With B2GP-PLYP-D3(BJ)//ωB97X-D3(BJ), we obtain for the gas-phase dissociative electron attachment e⁻ + InBr3(NHMe2) → InBr2(NHMe2)⁻ + Br (remark: not checked against measurements) a thermochemical threshold energy at 0 K of 0.80 eV.